First-principles data

Calculations on Zr₂N₂Se (P-3m1) with HSE06 yield a calculated min. direct gap of 2.48 eV.
With r2SCAN, we obtain for InAu₂Li (Fm-3m) a calculated band-gap energy of 0.0 eV.
Calculations on CaNaSb (P-62m) with r²SCAN+rVV10 yield a ΔEf of -1.0 eV per atom.
Calculations on Nb7Mo2Pd (R-3m) with rev-vdW-DF2 yield an atomic volume of 17 Å^3/atom.